Computed values

Within r2SCAN, Ba5Se4Te [Immm] is found to have a softest optical mode frequency at q = 0 (negative if unstable) of 46.48 cm⁻¹, a direction-averaged optical dielectric constant of 4.885 and a polarization-averaged long-wavelength refractive index of 2.210.

Within WC, Ca2ZnGa [Fm-3m] is found to have a softest optical mode frequency at q = 0 (negative if unstable) of 81.85 cm⁻¹.

Within PBEsol, Rh5Sn [R32] is found to have a softest optical mode frequency at q = 0 (negative if unstable) of 87.41 cm⁻¹, a phonon resistivity ρph perpendicular to c at T = 300 K of 57.93 μΩ·cm, a ρph(300 K) along c of 57.87 μΩ·cm, an e-ph coupling constant of 0.489 and an electron mean free path (EMFP) at 300 K of 2.154 nm.

Within r2SCAN, Mg2SnHg3Se3Te3 [Cm] is found to have a softest optical mode frequency at q = 0 (negative if unstable) of 23.71 cm⁻¹.

Within r2SCAN, InGaAl4N3P3 [Cm] is found to have a softest optical mode frequency at q = 0 (negative if unstable) of 97.55 cm⁻¹.

Within vdW-DF2, O1-NiO2 [P-3m1] (uniaxially strained by -0.8% along [1-100]) (remark: doubtful: it relaxed to a cell whose proportions differ from the given one's by over 8%) is found to have a softest optical mode frequency at q = 0 (negative if unstable) of 454.8 cm⁻¹.

H6O2ICl [R3m] was studied in rVV10, where its softest optical mode frequency at q = 0 (negative if unstable) equals 70.16 cm⁻¹.

Ga2Al2BP5 [R3m] was studied in r2SCAN, where its softest optical mode frequency at q = 0 (negative if unstable) equals 69.67 cm⁻¹.

Within r2SCAN, BaSiN2 [I-42d] is found to have a softest optical mode frequency at q = 0 (negative if unstable) of 82.90 cm⁻¹.

Li2ZnSiS4 [I-4] was studied in PBEsol, where its softest optical mode frequency at q = 0 (negative if unstable) equals 104.7 cm⁻¹, its direction-averaged optical dielectric constant equals 4.811, its polarization-averaged long-wavelength refractive index equals 2.193 and its linear birefringence (e-ray index minus o-ray index) equals 0.063.

BaSiSe3 [C2/m] was studied in SevenNet-0+D3(BJ) (machine-learned potential), where its softest optical mode frequency at q = 0 (negative if unstable) equals 34.64 cm⁻¹.

Within PBEsol, PbCdSn2Se4 [P2/m] is found to have a softest optical mode frequency at q = 0 (negative if unstable) of 34.11 cm⁻¹.

Within r2SCAN, CaZrIr2 [P4/mmm] is found to have a softest optical mode frequency at q = 0 (negative if unstable) of 87.46 cm⁻¹.

BeZnS2 [Pmn2_1] was studied in HSE06, where its softest optical mode frequency at q = 0 (negative if unstable) equals 89.10 cm⁻¹.

γ-Ge3N4 [Fd-3m] (+1% uniaxial strain along [001]) was studied in Hartree-Fock, where its softest optical mode frequency at q = 0 (negative if unstable) equals 164.8 cm⁻¹.

Within PBEsol, CoPdB2 [Amm2] is found to have a softest optical mode frequency at q = 0 (negative if unstable) of 195.8 cm⁻¹.